Calculated properties

According to SCAN, CaHgGe [Pnma] has a density of states within about 0.4 eV of the Fermi level of 0.268 states/eV per atom.
According to DFT-PBEsol, double perovskite Cs2NaYBr6 (biaxial ε∥ = +1.6%, (001) plane) has a calculated smallest direct gap of 4.162 eV.
According to HSEsol, C4H20B4Cl2N2O6 [P-1] (under 2 GPa pressure) has a calculated smallest direct gap of 5.278 eV.
At the SOGGA11 level, Ce2Pt4ZnSn3 [P-4m2] (biaxial ε∥ = -2.25%, (110) plane) shows a net moment of 0.15 μB/atom.